Calculated properties

free-standing (111) slab of nonpolar orthorhombic (Pbcn) ZrO2 with 3 cation layers, indices defined for lattice constants 5.0, 5.6, 5.2 Å, nothing adsorbed by one-shot HSE06 on r²SCAN+rVV10 orbitals and geometries (remark: not checked against measurements; the Pbcn crystal isn't quite a minimum; the film left that phase as it relaxed, and what it became depends on the search; the k-mesh can miss a band edge) → ionisation energy (mean of both faces) 7.89 eV, electron affinity (mean of both faces) 2.33 eV, calculated band gap (counting any surface states) 5.55 eV
a free-standing (011) film of 12 cation layers cut from polar orthorhombic (Pca21) Hf0.5Zr0.5O2, polar axis c, Hf and Zr in alternate planes, bare, faces named by its polarization as cut by r²SCAN+rVV10 (remark: not checked against measurements; the film left that phase as it relaxed, and what it became depends on the search; the k-mesh can miss a band edge) → ionisation energy (polarization's positive face) 6.15 eV, ionisation energy (polarization's negative face) 6.15 eV, electron affinity (polarization's positive face) 2.00 eV, electron affinity (polarization's negative face) 1.99 eV, calculated band gap (counting any surface states) 4.16 eV
a free-standing (0001) film of 3 cation layers cut from wurtzite (P63mc) GaN, 2×2 cell, with 3 × (OH⁻ added on the positive face and H⁺ added on the negative face) per 35 Å² cell by HSE06 on r²SCAN+rVV10 geometries (remark: this method missed its lab check; sensitive to the arrangement of H; the k-mesh can miss a band edge) → ionisation energy (from the bulk band edge, polarization's positive face) 7.38 eV, ionisation energy (from the bulk band edge, polarization's negative face) 4.86 eV
isolated slab with 6 metal-atom layers built from bulk ferroelectric Pca21 HfO2 in the (101) orientation, polar axis: c, supercell: 1×2, negative-to-positive face transfer: 1 O²⁻ per 73 Å² by one-shot HSE06 on r²SCAN+rVV10 orbitals and geometries (remark: not checked against measurements; the k-mesh can miss a band edge) → ionisation energy (polarization's positive face) 7.18 eV, ionisation energy (polarization's negative face) 6.91 eV, electron affinity (polarization's positive face) 1.98 eV, electron affinity (polarization's negative face) 1.71 eV, calculated band gap (counting any surface states) 5.20 eV